Q: What does PET-OMat-S (machine-learned potential) give for In2Ga2NAs3 (P3m1) (remark: without LO-TO splitting)?
A: The highest optical phonon frequency at Γ is 481 1/cm.